Calculated properties

* P-doped Σ5 (210)[001] symmetric tilt grain boundary in fcc Cu, 1.17 solutes per nm² of boundary: r²SCAN (remark: this method missed its lab check) segregation energy at the most favorable segregation site, referenced to the lowest-energy bulk Cu site (negative means segregation is favorable) -0.90 eV